Calculations on the reaction HfCp(NMe2)3 → C11H22HfN3* + H* (by C-H scission; HfCp(NMe2)3 = (cyclopentadienyl)tris(dimethylamido)hafnium) at a full inhibitor layer of trichloro(propyl)silane (bound by Si(nPr)Cl3 → SiC3H7Cl* + 2 Cl*; 1.3 per nm²) on clean Ru(0001) surface (1.57 nm² surface unit cell) with r2SCAN+rVV10 (remark: the inhibitors move aside, over an unknown barrier) yield a Bader charge of the reacting Ru atom at the transition state of 0.09 e, a Bader charge of the reacting C atom at the transition state of -0.30 e and a Bader charge of the reacting H atom at the transition state of -0.01 e.